DFT results

[r²SCAN] MoSi2-type PdTi2: electronic part of the thermal expansion = 0.1 ppm/K